DFT results

formula, system, method, remark, result
"Ru(0001), with a quarter layer of O in hcp hollows (2×2)", "C atom (in C6H14NSi; bonded to H, N and 2 C; one of 2 alike) of reacted SiH3(NiPr2) (split into C6H14NSi (on O and Ru) and 3 × H (on Ru)), coverage 0.99 per nm²", RPBE ΔSCF on r2SCAN+rVV10 geometries, "its lab check passed, but had no case like this; other products may be lower; the hole is probably overscreened in this small cell", "core-level C 1s binding energy (from the Fermi level, calibrated to one measured line) 285.67 eV"
amorphous Al2O3 surface with OH at an areal density of 7.2 nm⁻², "C atom (bonded to 3 H and N; one of 3 alike) of intact adsorbed NMe3, surface coverage 0.90 nm⁻²", r2SCAN ΔSCF on r2SCAN+rVV10 geometries, "one small patch, and a learned potential made the glass; the surface is metastable, as it has a lower form", "core-level C 1s binding energy (from the vacuum level of the adsorbate-free surface, calibrated to one measured line) 291.18 eV"
bare Co(0001), "C atom (in C5H5Mg; bonded to H, 2 C and Mg; one of 5 alike) of reacted MgCp2 (split into C5H5Mg (on Co) and C5H5 (on Co)), coverage 1.19 per nm²", PBEsol ΔSCF on r2SCAN+rVV10 geometries, "its lab check passed, but had no case like this; other products may be lower; the hole is probably overscreened in this small cell; a charge-transfer final state, so the main line may lie higher", "core-level C 1s binding energy (from the Fermi level, calibrated to one measured line) 284.57 eV"
adsorbate-free Rh (111) facet, "C atom (in CH3AlCl; bonded to 3 H and Al) of reacted AlMe2Cl (split into CH3AlCl (on Rh) and CH3 (on Rh)), surface coverage 1.01 nm⁻²", r2SCAN ΔSCF on r2SCAN+rVV10 geometries, "its lab check passed, but had no case like this; other products may be lower", "core-level C 1s binding energy (from the Fermi level, calibrated to one measured line) 283.09 eV"
adsorbate-free Mo (110) facet, "C atom (in CH3OS; bonded to 3 H and S) of reacted MeSO3H (split into CH3OS (on Mo), O (on Mo) and OH (on Mo)), surface coverage 0.89 nm⁻²", RPBE ΔSCF on r2SCAN+rVV10 geometries, "its lab check passed, but had no case like this; other products may be lower", "core-level C 1s binding energy (from the Fermi level, calibrated to one measured line) 284.99 eV"
"bare Si(100), with buckled dimers (p(2×2))", "C atom (bonded to 3 H and Al; one of 2 alike) of intact adsorbed AlMe2Cl, coverage 0.85 per nm²", PBEsol ΔSCF on r2SCAN+rVV10 geometries, "its lab check passed, but had no case like this; partly dissociated, with a bond stretched by over 18%; at best metastable, as a reacted form is lower", "core-level C 1s binding energy (from the vacuum level of the adsorbate-free surface, calibrated to one measured line) 288.31 eV"
amorphous SiO2 surface with OH at an areal density of 4.1 nm⁻², "C atom (in a molecule with no bond to the surface; bonded to 3 H and Si; one of 3 alike) of intact adsorbed SiMe3(NMe2), surface coverage 0.69 nm⁻²", PBEsol ΔSCF on r2SCAN+rVV10 geometries, "its lab check passed, but had no case like this; one small patch, and a learned potential made the glass; the surface is metastable, as it has a lower form", "core-level C 1s binding energy (from the vacuum level of the adsorbate-free surface, calibrated to one measured line) 289.44 eV"
"NH2/NH3-terminated AlN(0001) (3:1, one adsorbate on each top Al atom)", "C atom (bonded to 3 H and Al; one of 3 alike) of intact adsorbed AlMe3, surface coverage 1.00 nm⁻²", HSE06 ΔSCF on r2SCAN+rVV10 geometries, "its lab check passed, but had no case like this; the slab has an unscreened polarization field; the slab's own field lowers the top's lines by roughly 0.55 eV against the substrate's", "core-level C 1s binding energy (from the vacuum level of the adsorbate-free surface, calibrated to one measured line) 287.03 eV"
amorphous InGaZnO4 with 6.9 OH per nm², "C atom (bonded to 2 H, C and In; one of 3 alike) of intact adsorbed InEt3, coverage 0.86 per nm²", r2SCAN ΔSCF on r2SCAN+rVV10 geometries, "its lab check passed, but had no case like this; one small patch, and a learned potential made the glass; the surface is metastable, as it has a lower form", "core-level C 1s binding energy (from the vacuum level of the adsorbate-free surface, calibrated to one measured line) 288.11 eV"
amorphous HfO2 surface with OH at an areal density of 6.7 nm⁻², "C atom (in CHO2; bonded to H and 2 O) of reacted HCOOH (split into CHO2 (on Hf) and H (on O)), surface coverage 0.84 nm⁻²", PBEsol ΔSCF on r2SCAN+rVV10 geometries, "its lab check passed, but had no case like this; one small patch, and a learned potential made the glass; other products may be lower; less sure, as electrons probably drifted into a level that the hole pulls down", "core-level C 1s binding energy (from the vacuum level of the adsorbate-free surface, calibrated to one measured line) 292.74 eV"
"Ir(111), with a quarter layer of O in fcc hollows (2×2)", "C atom (in C6H15O3Si; bonded to 3 H and C; 2.7 Å above the adsorbate-free surface's top heavy atom) of reacted Si(OEt)4 (split into C6H15O3Si (on Ir and O) and C2H5O (on Ir)), coverage 0.98 per nm²", PBEsol ΔSCF on r2SCAN+rVV10 geometries, "its lab check passed, but had no case like this; other products may be lower", "core-level C 1s binding energy (from the Fermi level, calibrated to one measured line) 284.17 eV"
gaseous tris(acetylacetonato)cobalt (Co(acac)3), "C atom (bonded to O and 2 C; one of 6 alike), single molecule in vacuum", r2SCAN ΔSCF on r2SCAN+rVV10 geometries, -, "core-level C 1s binding energy (from the vacuum level, calibrated to one measured line) 291.74 eV; core-level C 1s binding-energy shift (relative to C bonded to 4 H in gaseous CH4) 0.90 eV; initial-state part of the C 1s shift (relative to C bonded to 4 H in gaseous CH4) 2.62 eV; final-state (screening) part of the C 1s shift (relative to C bonded to 4 H in gaseous CH4) -1.72 eV"
gaseous ethylamine (EtNH2), "C atom (bonded to 3 H and C), single molecule in vacuum", PBEsol ΔSCF on r2SCAN+rVV10 geometries, -, "core-level C 1s binding energy (from the vacuum level, calibrated to one measured line) 290.63 eV; core-level C 1s binding-energy shift (relative to C bonded to 4 H in gaseous CH4) -0.21 eV"
bare TiSi2 (001) substrate (C54 phase), "C atom (bonded to 3 H and Si, and to Ti of the surface; one of 2 alike) of intact adsorbed SiMe3(NHSiMe3), surface coverage 0.64 nm⁻²", PBEsol ΔSCF on r2SCAN+rVV10 geometries, "its lab check passed, but had no case like this; the thin slab distorts; the surface is metastable, as it has a lower form; a bond of the surface opens", "core-level C 1s binding energy (from the Fermi level, calibrated to one measured line) 284.63 eV"
pristine TiN(100), "C atom (in C5H2F5O2; bonded to 3 F and C) of reacted hexafluoroacetylacetone (enol) (split into C5H2F5O2 (on Ti) and F (on Ti)), surface coverage 0.86 nm⁻²", r2SCAN ΔSCF on r2SCAN+rVV10 geometries, "its lab check passed, but had no case like this; other products may be lower", "core-level C 1s binding energy (from the Fermi level, calibrated to one measured line) 292.25 eV"